We ran B1WC on Ag₃AsS₄ [Pmn2₁, No. 31] and found that its calculated widest gap near the Fermi level is 1.511 eV and its calculated gap between filled and empty levels is 1.511 eV.

When the (010) surface of ordered In₀.₈Al₀.₂P₀.₈Sb₀.₂ [Imm2, No. 44] (8.4 Å slab) is calculated with r2SCAN, the surface energy is 0.6 J/m².

When In₃TiZr₄ [I4/mmm, No. 139] is calculated with PBEsol, the bulk modulus is 105 GPa.

When neutral Fᵢ in Mg₅MnS₆ [C2/m, No. 12] (36-atom supercell) is calculated with HSE06, the calculated widest gap near the Fermi level is 1.740 eV, the calculated gap between filled and empty levels is 1.168 eV, the net spin moment of the cell is 14 μB and the largest spin moment on one atom is 4.560 μB.